Simulation summary

r²SCAN gives Hf₃Si₃N₈ (space group No. 174) a hole effective mass (harmonic mean over directions) of 3.735 m_e.
PBE+D3 gives beta-trisilicon tetranitride (space group No. 176) a hole effective mass (harmonic mean over directions) of 1.029 m_e.